Calculated properties

SevenNet-0+D3(BJ) (machine-learned potential) run on AcScWO6 (space group P312, no. 149) finished: V/N = 14.7 Å^3/atom
rev-vdW-DF2 run on tetradymite (Bi2Te2S) (space group R-3m), +1.2% shear strain between [11-20] and [0001] finished: strain-induced change in total energy = 0.291 meV per atom, shearing stress = 0.239 GPa
rVV10 run on SnMo2S5Se (space group Cm), -3% biaxial strain in the (001) plane, other dimensions held (remark: doubtful) finished: strain-induced change in total energy = 14.96 meV per atom
WC run on Mg2CdHgTe4 (space group P3m1, no. 156), (0001) plane strained biaxially by +1% finished: theoretical min. direct gap = 0.600 eV
PET-OMAD-S (machine-learned potential) run on ordered Mg0.5Hg0.5S (space group P3m1, no. 156) finished: incompressibility = 57 GPa
SevenNet-0+D3(BJ) (machine-learned potential) run on CsAuO2 (space group C2/m) (remark: without LO-TO splitting) finished: highest-frequency Γ mode without LO–TO splitting = 552 cm-1
SG4 run on ordered Ba0.5Sr0.5Te (space group R-3m, no. 166), uniaxial [11-20] strain of +1.5% (remark: without LO-TO splitting) finished: highest-frequency Γ mode without LO–TO splitting = 133 cm-1
PBEsol+SOC run on yttrium pyrogermanate (space group C2/m, no. 12), (001) plane strained biaxially by -1% (remark: without LO-TO splitting) finished: highest-frequency Γ mode without LO–TO splitting = 945 cm-1
rev-vdW-DF2 run on TeSe2 (space group C2) (remark: doubtful: two programs disagree under rev-vdW-DF2) finished: theoretical min. direct gap = 0.403 eV
r²SCAN run on Mg3CdS3Se (space group Cm) finished: enthalpy of formation = -1.41 eV/atom
PET-MAD-S 1.6 (machine-learned potential) run on VAgGa (space group P4/nmm, no. 129) finished: elastic modulus C44 = 61.87 GPa, VRH Poisson's ratio = 0.307, polycrystalline longitudinal sound velocity = 4.646 km/s, transverse acoustic velocity vT in polycrystalline form = 2.450 km/s, elastic-constant Debye temperature TD = 329.3 K
GGA-PBEsol run on YFe2Si2 (space group I4/mmm, no. 139) finished: density of states within about 0.2 eV of the Fermi energy = 0.952 states/eV per atom